Simulation summary

PBEsol on HSE06 geometries gives interstitial vanadium in zinc blende Si0.5Ge0.5 (space group F-43m) (an ordered alloy, charge +1, spin 2, about Td symmetry, nucleus: Ge with 4 Si at 2.40 to 2.46 Å and 1 V at 2.81 Å, 2.81 Å from the atom with the most spin, mean of 6 alike) (remark: the ground state is unsure; not a gapped ground state in this method; the isotropic part lacks core polarization) an isotropic hyperfine coupling A_iso of the ⁷³Ge nucleus of 0.48 MHz and a ⁷³Ge dipolar hyperfine constant T (A∥ = a_iso + 2T) of -1.03 MHz.
PBEsol on HSE06 geometries gives a vacant O site adjacent to a substitutional Ge impurity at the Zr site (Vac_O–Ge_Zr) in baddeleyite (ZrO2) (charge -1, spin 1/2, on the O site with 3 Zr at a mean 2.09 Å, about C1 symmetry, nucleus: Ge with 2 O at 1.88 to 1.93 Å, part of the defect and with the most spin) (remark: the isotropic part lacks core polarization) an isotropic hyperfine coupling A_iso of the ⁷³Ge nucleus of -223 MHz and a ⁷³Ge dipolar hyperfine constant T (A∥ = a_iso + 2T) of -21.4 MHz.
DFT-HSE06 gives interstitial Ti in diamond-cubic Ge (space group Fd-3m) (at the measured lattice, charge +1, spin 3/2, about Td symmetry, nucleus: Ge with 4 Ge at 2.43 to 2.45 Å, 5.0 Å from the atom with the most spin, mean of 4 alike) (remark: the isotropic part lacks core polarization) an isotropic hyperfine coupling A_iso of the ⁷³Ge nucleus of -6.39 MHz and a ⁷³Ge dipolar hyperfine constant T (A∥ = a_iso + 2T) of 0.03 MHz.
PBEsol on HSE06 geometries gives interstitial Cu adjacent to a substitutional Ge impurity at the Si site (Cu_i–Ge_Si) in α-quartz SiO2 (charge +2, spin 1/2, about C1 symmetry, nucleus: Ge with 4 O at 1.68 to 1.81 Å, part of the defect, 2.84 Å from the atom with the most spin) (remark: the isotropic part lacks core polarization) an isotropic hyperfine coupling A_iso of the ⁷³Ge nucleus of 2.73 MHz and a ⁷³Ge dipolar hyperfine constant T (A∥ = a_iso + 2T) of 0.07 MHz.